Computed values

ωB97M-V//ωB97X-D3(BJ) predicts that the SbOF2 + F⁺ dissociation channel of isolated SbOF3⁺ (remark: not checked against measurements; unsure, as CCSD(T) disagrees) has an E_diss at 0 K of 9.45 eV. ωB97M-V//ωB97X-D3(BJ) predicts that the gas-phase dissociation HfMeCl2⁺ → HfMeCl + Cl⁺ (remark: not checked against measurements) has an E_diss at 0 K of 10.95 eV. ωB97M-V//ωB97X-D3(BJ) gives the gas-phase dissociation Cl2⁺ → Cl⁺ + Cl (parent molecule: chlorine) (remark: not checked against measurements) an E_diss at 0 K of 4.14 eV. ωB97M-V//ωB97X-D3(BJ) gives the fragmentation of gaseous MoF4Cl⁺ to MoF4⁺ and a neutral Cl atom (remark: not checked against measurements) an E_diss at 0 K of 2.18 eV. ωB97M-V//ωB97X-D3(BJ) gives the gas-phase dissociation Fe(allyl)⁺ → Fe⁺ + allyl (remark: not checked against measurements; a ground state's spin is unsure; spin-contaminated) an E_diss at 0 K of 2.79 eV. ωB97M-V//ωB97X-D3(BJ) gives the SiBrI2 + F⁺ dissociation channel of isolated SiFBrI2⁺ (remark: not checked against measurements) an E_diss at 0 K of 14.14 eV. ωB97M-V//ωB97X-D3(BJ) gives the gas-phase dissociation nOctSH⁺ → CH3CH2CH2CH2CH2CH2CH2⁺ (rearranged) + CH2SH (parent molecule: 1-octanethiol) (remark: not checked against measurements) an E_diss at 0 K of 1.58 eV. ωB97M-V//ωB97X-D3(BJ) gives the gas-phase dissociation ZrCpMe2⁻ → ZrCpMe⁻ + CH3 (remark: not checked against measurements; a ground state's spin is unsure) an E_diss at 0 K of 2.97 eV. ωB97M-V//ωB97X-D3(BJ) predicts that the gas-phase dissociation CuCl2⁻ → CuCl⁻ + Cl (remark: not checked against measurements; the double hybrid and the other functionals disagree) has an E_diss at 0 K of 5.46 eV. ωB97M-V//ωB97X-D3(BJ) gives TiCl3⁻ formation by gas-phase elimination of atomic Br from TiCl3Br⁻ (remark: not checked against measurements; unsure, as CCSD(T) disagrees) an E_diss at 0 K of 3.83 eV. ωB97M-V//ωB97X-D3(BJ) predicts that the gas-phase dissociation C6HF5⁻ → C6HF4⁻ (SMILES Fc1[c]cc(F)c(F)c1F) + F (parent molecule: pentafluorobenzene) (remark: not checked against measurements) has an E_diss at 0 K of 3.05 eV. ωB97M-V//ωB97X-D3(BJ) predicts that the gas-phase dissociation RhCp(C2H4)2⁻ → Rh(C2H4)2 + Cp⁻ (remark: not checked against measurements; the ion is at best metastable) has an E_diss at 0 K of 1.44 eV. ωB97M-V//ωB97X-D3(BJ) predicts that the unimolecular decomposition of isolated HSCH2CH2SH⁺ to H and a rearranged HSCHCH2SH⁺ ion (parent molecule: 1,2-ethanedithiol) (remark: not checked against measurements) has an E_diss at 0 K of 2.25 eV. ωB97M-V//ωB97X-D3(BJ) gives the SiClI + H⁺ dissociation channel of isolated SiHClI⁺ (remark: not checked against measurements) an E_diss at 0 K of 7.89 eV. ωB97M-V//ωB97X-D3(BJ) gives the gas-phase dissociation InFCl⁺ → InF + Cl⁺ (remark: not checked against measurements) an E_diss at 0 K of 6.23 eV. ωB97M-V//ωB97X-D3(BJ) predicts that the gas-phase dissociation MgMe2⁺ → MgMe + CH3⁺ (remark: not checked against measurements) has an E_diss at 0 K of 4.20 eV. ωB97M-V//ωB97X-D3(BJ) predicts that the WCl2 + H⁺ dissociation channel of isolated WHCl2⁺ (remark: not checked against measurements; a ground state's spin is unsure) has an E_diss at 0 K of 8.29 eV. ωB97M-V//ωB97X-D3(BJ) gives the gas-phase dissociation GeH2(OMe2)⁻ (in loosely held pieces) → GeH(OMe2) + H⁻ (remark: not checked against measurements) an E_diss at 0 K of 2.80 eV. ωB97M-V//ωB97X-D3(BJ) predicts that the CHCN + H⁺ dissociation channel of isolated CH2CN⁺ (parent molecule: cyanomethyl radical) (remark: not checked against measurements) has an E_diss at 0 K of 7.64 eV. ωB97M-V//ωB97X-D3(BJ) gives the gas-phase dissociation Ru(chd)(CO)2⁺ → Ru(CO)2 + chd⁺ (chd: 1,3-cyclohexadiene) (remark: not checked against measurements) an E_diss at 0 K of 3.92 eV. ωB97M-V//ωB97X-D3(BJ) gives the gas-phase dissociation RuEt(CO)⁻ → Ru(CO) + C2H5⁻ (remark: not checked against measurements; unsure, as CCSD(T) disagrees; a ground state's spin is unsure) an E_diss at 0 K of 3.35 eV. ωB97M-V//ωB97X-D3(BJ) gives the gas-phase dissociation SMe⁺ → H2CS + H⁺ (parent molecule: methanethiyl radical) (remark: not checked against measurements) an E_diss at 0 K of 6.49 eV. ωB97M-V//ωB97X-D3(BJ) gives the gas-phase dissociation HfCl4(OH2)⁻ → HfCl3(OH2)⁻ + Cl (remark: not checked against measurements) an E_diss at 0 K of 5.00 eV. ωB97M-V//ωB97X-D3(BJ) gives the gas-phase dissociation CCl2I⁺ → CCl2 + I⁺ (remark: not checked against measurements) an E_diss at 0 K of 4.05 eV.